First-principles data

PET-OMat-S (machine-learned potential) gives WMo2Co2 in I4mm (remark: without LO-TO splitting) a top zone-centre optical mode of 242 cm^-1.
LDA gives Ga<sub>2</sub>Al<sub>3</sub>O<sub>8</sub> in C2/m, monoclinic a DOS near E<sub>F</sub> (about ±0.4 eV) of 0.385 states/eV per atom.